| formula | theory | remark | result |
|---|---|---|---|
| Si–B–Al–O–N glass (13.9 at.% Si, 13.5 at.% B, 12.3 at.% Al, 48.3 at.% O and 12.1 at.% N) | r2SCAN meta-GGA | a learned potential made the glass | ε$_{s}$ 5.38 |
| amorphous Ge30P10Se42Te18 | r2SCAN with HSE06's shift | a learned potential made the glass; this method failed a lab check: Tauc gap, between like materials | theoretical optical band gap (Tauc) 0.842 eV |
| amorphous Zn67W20Ge8Mg5 oxide | r2SCAN meta-GGA | a learned potential made the glass | ε$_{s}$ 11.5 |
| amorphous Sb31Se45Te19S5 | r2SCAN+rVV10 | a learned potential made the glass | material density 5.269 g/cm^3; modulus of elasticity 19.8 GPa; bond length (mean) 2.665 angstrom; formation energy relative to the pure elements -0.106 eV/atom |
| amorphous Ta57Nb34La9 oxide | r2SCAN+rVV10 | a learned potential made the glass | material density 6.232 g/cm^3; modulus of elasticity 77.4 GPa; average number of nearest neighbors per cation 5.77; bond length (mean) 2.021 angstrom; formation energy relative to the pure elements -3.02 eV/atom |
| Hf$_{23.1}$Al$_{10.2}$Zr$_{1.8}$O$_{65}$ glass | r2SCAN meta-GGA | a learned potential made the glass | ε$_{s}$ 17.5 |
| Si–Al–O–N glass (32.5 at.% Si, 3.6 at.% Al, 51.1 at.% O and 12.8 at.% N) | r2SCAN meta-GGA | a learned potential made the glass | ε$_{s}$ 5.12 |
| Al–Si–Y–O–N glass (20.1 at.% Al, 11.2 at.% Si, 8.8 at.% Y, 47.9 at.% O and 12 at.% N) | r2SCAN+rVV10 | a learned potential made the glass | material density 3.539 g/cm^3; modulus of elasticity 131 GPa; average number of nearest neighbors per cation 4.69; bond length (mean) 1.940 angstrom; formation energy relative to the pure elements -2.88 eV/atom |
| GaSb$_{3}$TeSe$_{5}$ glass | r2SCAN with HSE06's shift | a learned potential made the glass; this method failed a lab check: Tauc gap, between like materials | theoretical optical band gap (Tauc) 1.34 eV |
| amorphous Si50Ti25Zr25 oxide | r2SCAN meta-GGA | a learned potential made the glass | ε$_{s}$ 9.92 |
| InGeAsTe glass (atomic ratio In:Ge:As:Te = 20:15:12:53) | r2SCAN with HSE06's shift | a learned potential made the glass; this method failed a lab check: Tauc gap, between like materials | theoretical optical band gap (Tauc) 0.671 eV |
| SiCN:H glass (24 at.% Si, 17 at.% C, 11 at.% N and 48 at.% H, mass density 2.296 g cm⁻³) | r2SCAN meta-GGA | a learned potential made the glass | ε$_{s}$ 6.64 |